Simulation summary

Q: What does transition-state theory on rev-vdW-DF2//r2SCAN+rVV10 give for the reaction Ru(cymene)(chd) → C16H21Ru* + H* (by C-H scission; Ru(cymene)(chd) = (1,3-cyclohexadiene)(p-cymene)ruthenium) on bare Mo(110) surface (cell footprint 1.12 nm², gas pressure set to 10 Pa) (remark: this method missed its lab check on sticking probabilities; crowded by its periodic images)?
A: The log10 of the reverse rate constant in s⁻¹ (250 °C) is 10.4 and the log10 of the reaction probability per collision (250 °C) is 0.0.